Calculations on ordered In0.25Ga0.375Al0.375N (Pm) (53% unlike-species pairs, Pm ordering) with LAK (remark: doubtful: it includes the strain energy of another functional's geometry) yield an energy measured from that of the Pm ordering with an unlike-pair fraction of 60% of -0.187 meV atom⁻¹.